Nb5TaC3N3 (P3m1)
functional: r²SCAN
resistivity at 300 K: 30.6 μΩ cm

Ti4RhPd (#123), (001) biaxial strain, ε_∥ = -3%, ε_⊥ = 0
functional: PBEsol
density of states within about 0.2 eV of the Fermi level: 0.618 states/eV per atom
energy relative to the unstrained cell: 33.87 meV/atom
mean in-plane stress, positive in tension: -12.86 GPa